Computed values

| crystal | symmetry | method | calculated Eg [eV] |
|---|---|---|---|
| Pt2NiGe | P4/mmm | hybrid DFT (HSE06) | 0.00 |
| V5Cr3 | P4/mmm | DFT (r2SCAN) | 0.00 |
| CdAgNaF4 | Imma | hybrid DFT (HSE06) | 3.57 |
| Mn2BiLaO6 | Pmc2_1 | hybrid DFT (HSE06) | 1.45 |